HISS predicts that the H interstitial near the amorphous Al2O3/monolayer MoS2 interface (site 0.1 Å deep in the MoS2 monolayer from interface 2, bound to 1 O (charge +1) or to 1 Al (charge -1)) (remark: one site in one model; one charge is only metastable; includes a wider rearrangement of the stack; its depth differs with its charge; the same calculation in HSE06 missed its lab check) has an energy separation from the monolayer MoS2 VBM up to the (+1/-1) transition level of 3.83 eV.
TASK gives the O interstitial near the amorphous HfO2/monolayer MoS2 interface (layer: amorphous HfO2, distance from interface 2: 3.7 Å, bonded atoms: 1 Hf + 1 O (charge +1), 3 Hf (charge -2)) (remark: one site in one model; a metastable level in HSE06; the glass itself may hold the carrier; not converged with the cell's size; its depth differs with its charge; the same calculation in HSE06 missed its lab check) an energy separation from the monolayer MoS2 VBM up to the (-1/-2) transition level of 0.51 eV.